{"compound": "tetragonal PbTiO3", "space_group": "P4mm", "system": "-1.6% biaxial strain in the (001) plane", "method": "GGA-PBEsol", "lowest Γ-point phonon frequency excluding acoustic modes (imaginary reported as negative) [cm⁻¹]": 99.50, "average high-frequency dielectric constant": 6.791, "zero-frequency electronic refractive index (directional average)": 2.606, "birefringence Δn (n_e − n_o)": -0.099, "measured": "unstrained PbTiO3 (P4mm): electronic permittivity 7 (300 K), refractive index 2.6977 (at 589 nm)"}
{"compound": "breithauptite (nickel antimonide)", "space_group": "P6_3/mmc", "system": "[0001] axis strained uniaxially by +2%", "method": "GGA-PBEsol", "lowest Γ-point phonon frequency excluding acoustic modes (imaginary reported as negative) [cm⁻¹]": 136.1}
{"compound": "NiAs-type nickel bismuthide", "system": "uniaxially strained by +2% along [0001], zero transverse strain", "method": "PET-OMAD-S (machine-learned potential)", "lowest Γ-point phonon frequency excluding acoustic modes (imaginary reported as negative) [cm⁻¹]": 92.01}
{"compound": "boron nitride", "space_group": "P-6m2", "method": "GFN1-xTB (tight binding)", "lowest Γ-point phonon frequency excluding acoustic modes (imaginary reported as negative) [cm⁻¹]": 10.51}
{"compound": "Ti2V2WMo intermetallic", "space_group": "C2/m", "method": "SevenNet-0 (machine-learned potential)", "lowest Γ-point phonon frequency excluding acoustic modes (imaginary reported as negative) [cm⁻¹]": 59.99}
{"compound": "Sr3Hf2SnO9 (strontium hafnium tin oxide)", "space_group": "P-3m1", "method": "SevenNet-0 (machine-learned potential)", "lowest Γ-point phonon frequency excluding acoustic modes (imaginary reported as negative) [cm⁻¹]": -110.0}
{"compound": "marcasite-type FeSe2", "space_group": "Pnnm", "system": "+1% biaxial strain in the (010) plane", "method": "LDA+U", "lowest Γ-point phonon frequency excluding acoustic modes (imaginary reported as negative) [cm⁻¹]": 143.7}
{"compound": "ScAl3O6 (scandium aluminum oxide)", "space_group": "R3", "system": "[0001] axis strained uniaxially by +3.6%", "method": "rigid-ion Morse (force field)", "lowest Γ-point phonon frequency excluding acoustic modes (imaginary reported as negative) [cm⁻¹]": 210.6}